Q: What does ωB97M-V//r²SCAN+rVV10 give for the reaction O-Si(SiCl3)Cl2* + H2O + H2O → O-Si(SiCl3)Cl(OH)* + HCl + H2O (co-reactant's ligand exchange; following O-H* + Si2Cl6 → O-Si(SiCl3)Cl2* + HCl; the grafted Si is bonded to one O of the surface; SiCl3 = trichlorosilyl) on hydroxylated α-cristobalite SiO2(101) with 4.9 single silanols per nm² (1.63 nm² cell) (remark: r2SCAN+rVV10 missed its lab check on barriers)?
A: The activation energy with respect to the adsorbed reactant is 0.67 eV, the ΔE‡ measured from the infinitely separated reactants is -0.44 eV, the reverse barrier from the adsorbed products is 0.24 eV and the overall kinetic barrier for reaction and desorption (largest cumulative climb between any state and a later one) is 1.16 eV.

Task: estimate the rev-vdW-DF2//r²SCAN+rVV10 result for the etch step (*Si)2(*SiBr)SiBr + H2O(g) → (*Si)2SiBr(OH) + *SiHBr (H2O breaking the Si-Si dimer bond) on (2×1)-reconstructed Si(100) surface with each dimer atom capped by a single Br (1.18 nm² cell) (remark: r2SCAN+rVV10 missed its lab check on barriers).
Answer: reaction barrier measured from the adsorbed initial state 1.65 eV, transition-state energy minus the sum of the isolated reactant energies 1.49 eV and ΔE‡_rev 1.29 eV